When SeS in P1 (+3% biaxial strain in the (010) plane) is calculated with r2SCAN+D3(BJ) (remark: doubtful: it relaxed to a cell whose proportions differ from the given one's by over 8%; without LO-TO splitting), the top zone-centre optical mode is 426 cm-1.
When InRb2Sr in P4/mmm is calculated with mBEEF (remark: doubtful), the electronic density of states near the Fermi level (within about 0.2 eV) is 1.231 states/eV per atom and the average v_F is 2.648 10⁵ m/s.
When AgAs2BaCu in I-4m2 is calculated with r²SCAN, the formation energy is -0.55 eV atom⁻¹.
When Au3GeMg3 in R-3m is calculated with mBEEF, the electronic density of states near the Fermi level (within about 0.2 eV) is 0.319 states/eV per atom.
When AgLiS in Cmme is calculated with HSE06, the calculated band-gap energy is 2.72 eV.
When Ga2AlP2As in I-4m2 is calculated with PET-OMAD-S (machine-learned potential), the lowest zone-center optical phonon frequency (negative if imaginary) is 79.21 cm-1.
When Au2CdS3SiTe in Cm is calculated with PET-MAD-S 1.6 (machine-learned potential), the average volume per atom is 23.8 Å³/atom.
We ran r²SCAN on Ge9Si in R3m (remark: doubtful) and found that its electron effective mass is 0.05 m₀.